Simulation summary

Within HSE, Pd2AuAgSn4 (space group P-3m1) (+0.5% uniaxial strain along [0001]) is found to have an average DOS within approximately ±0.2 eV of the Fermi level of 0.293 states/eV per atom.

Within AM05, Zr5C4O (space group Immm, #71) is found to have an average DOS within approximately ±0.2 eV of the Fermi level of 0.212 states/eV per atom.

Within revTPSS, tungsten(IV) oxide (space group C2/c, #15) is found to have an average DOS within approximately ±0.2 eV of the Fermi level of 0.339 states/eV per atom.

Within HSEsol, Zr6AlGaP (space group P-6, #174) is found to have an average DOS within approximately ±0.2 eV of the Fermi level of 0.599 states/eV per atom.

Within r2SCAN+D3(BJ), AuBi (space group Pmma, #51) is found to have an average DOS within approximately ±0.2 eV of the Fermi level of 0.495 states/eV per atom.

Within GGA-PBEsol, ZrPd2In (space group Fm-3m) is found to have an average DOS within approximately ±0.2 eV of the Fermi level of 0.663 states/eV per atom, an average band velocity magnitude at EF of 4.132 10⁵ m/s, a G_Hill of 38.11 GPa, a Hill-averaged Young's modulus of 105.8 GPa, a second-order elastic constant C11 of 179.2 GPa and a second-order elastic constant C12 of 147.0 GPa.

molybdenum (space group Im-3m, #229) (under uniaxial strain of +2.4% in the [001] direction, other dimensions fixed) was studied in GGA-PBEsol, where its average DOS within approximately ±0.2 eV of the Fermi level equals 0.629 states/eV per atom, its average band velocity magnitude at EF equals 7.843 10⁵ m/s and its uniaxial stress (tension positive) equals 11.35 GPa.

Within r2SCAN-L, delafossite PdCoO2 (space group R-3m, #166) ([1-100]–[0001] shear strain: +4.5%) is found to have an average DOS within approximately ±0.2 eV of the Fermi level of 0.152 states/eV per atom and an average band velocity magnitude at EF of 5.513 10⁵ m/s.

Mo3Pt2 (space group P63/mmc, #194) was studied in rMS-RPBEl, where its average DOS within approximately ±0.2 eV of the Fermi level equals 1.195 states/eV per atom.

Within BEEF-vdW, zinc diphosphide (space group R3m, #160) ((11-20) biaxial strain, ε = +0.5%) is found to have an average DOS within approximately ±0.2 eV of the Fermi level of 0.354 states/eV per atom and an average band velocity magnitude at EF of 8.686 10⁵ m/s.

La2Ag3Au (space group Pmm2, #25) was studied in AM05, where its average DOS within approximately ±0.2 eV of the Fermi level equals 0.825 states/eV per atom.

PdCo3Ni3 (space group R3m, #160) was studied in r²SCAN, where its average DOS within approximately ±0.2 eV of the Fermi level equals 1.002 states/eV per atom, its spin polarization around the Fermi energy equals -71.19 % and its max. atomic spin moment ms equals 2.041 μB.

Within GGA-PBEsol, Sr2TaO4 (space group I4/mmm, #139) (+1.5% [100] uniaxial strain) is found to have an average DOS within approximately ±0.2 eV of the Fermi level of 0.345 states/eV per atom, an E(ε) − E(0) of 2.498 meV per atom and a uniaxial stress (tension positive) of 3.878 GPa.

NbRu4Co3 (space group Cmm2, #35) (under 1.5 GPa) was studied in r²SCAN, where its average DOS within approximately ±0.2 eV of the Fermi level equals 0.979 states/eV per atom, its spin polarization around the Fermi energy equals -12.95 % and its max. atomic spin moment ms equals 1.437 μB.

Within r²SCAN, Cs2CrClBr5 (space group I4mm, #107) is found to have an average DOS within approximately ±0.2 eV of the Fermi level of 0.947 states/eV per atom, a spin polarization around the Fermi energy of 57.02 % and a max. atomic spin moment ms of 2.836 μB.

ZrAu2Al (space group P63/mmc, #194) was studied in LAK, where its average DOS within approximately ±0.2 eV of the Fermi level equals 0.482 states/eV per atom.

ScRu2Co (space group P4/mmm, #123) was studied in LDA, where its average DOS within approximately ±0.2 eV of the Fermi level equals 1.378 states/eV per atom, its average band velocity magnitude at EF equals 3.252 10⁵ m/s and its max. atomic spin moment ms equals 0.000 μB.

Ir2Ni (space group P-3m1, #164) ((11-20) biaxial strain, ε = -0.75%) was studied in GGA-PBEsol, where its average DOS within approximately ±0.2 eV of the Fermi level equals 1.277 states/eV per atom, its average band velocity magnitude at EF equals 3.983 10⁵ m/s, its E(ε) − E(0) equals 3.110 meV per atom and its mean in-plane stress (negative in compression) equals -5.094 GPa.

Within GGA-PBEsol, ScIrCoGe (space group F-43m) is found to have an average DOS within approximately ±0.2 eV of the Fermi level of 0.340 states/eV per atom, an average band velocity magnitude at EF of 4.240 10⁵ m/s, a spin polarization around the Fermi energy of 83.52 % and a max. atomic spin moment ms of 0.959 μB.

ScP (space group Pm-3m) was studied in mBEEF, where its average DOS within approximately ±0.2 eV of the Fermi level equals 0.419 states/eV per atom.

YCoGe (space group P63/mmc, #194) (lattice fixed to that of UCoGe) was studied in LDA, where its average DOS within approximately ±0.2 eV of the Fermi level equals 0.612 states/eV per atom and its max. atomic spin moment ms equals 0.000 μB.

AuAsSe (space group P21/m, #11) (under 4.5 GPa) was studied in WC (remark: doubtful), where its average DOS within approximately ±0.2 eV of the Fermi level equals 0.369 states/eV per atom.

VPt2Se3Te3 (space group P31m) was studied in LDA, where its average DOS within approximately ±0.2 eV of the Fermi level equals 0.603 states/eV per atom, its spin polarization around the Fermi energy equals 70.03 % and its max. atomic spin moment ms equals 1.293 μB.

Within LDA, NbMoW5 (space group Cm) is found to have an average DOS within approximately ±0.2 eV of the Fermi level of 0.426 states/eV per atom.

AgCuIn4 (space group C2/m, #12) was studied in r²SCAN, where its average DOS within approximately ±0.2 eV of the Fermi level equals 0.354 states/eV per atom.

W2ReS4Se2 (space group Cm, #8) (under 4 GPa) was studied in r2SCAN+D3(BJ), where its average DOS within approximately ±0.2 eV of the Fermi level equals 0.454 states/eV per atom.

Zn7Ni (space group Fm-3m, #225) was studied in GGA-PBEsol, where its average DOS within approximately ±0.2 eV of the Fermi level equals 0.255 states/eV per atom.

Within GGA-PBEsol, Ca3CuN2O (space group P4/mmm, #123) (+3% [001] uniaxial strain) is found to have an average DOS within approximately ±0.2 eV of the Fermi level of 0.532 states/eV per atom, an E(ε) − E(0) of 8.064 meV per atom and a uniaxial stress (tension positive) of 5.612 GPa.

BaLaPt (space group P4/nmm) (on the lattice of BaCaPt) was studied in WC (remark: doubtful), where its average DOS within approximately ±0.2 eV of the Fermi level equals 1.071 states/eV per atom.

Au8Ag (space group I4/mmm) was studied in SCAN, where its average DOS within approximately ±0.2 eV of the Fermi level equals 0.265 states/eV per atom.

Within GGA-PBEsol, CrFePt6 (space group P4/mmm, #123) (under biaxial strain of +1.6% in the (110) plane, other dimensions fixed) is found to have an average DOS within approximately ±0.2 eV of the Fermi level of 1.267 states/eV per atom, a spin polarization around the Fermi energy of 30.04 %, a max. atomic spin moment ms of 3.287 μB, an E(ε) − E(0) of 12.16 meV per atom and a mean in-plane stress (negative in compression) of 8.254 GPa.

Within r²SCAN, U2O2Te (space group I4/mmm, #139) (remark: doubtful) is found to have an average DOS within approximately ±0.2 eV of the Fermi level of 0.437 states/eV per atom and a spin polarization around the Fermi energy of 100 %.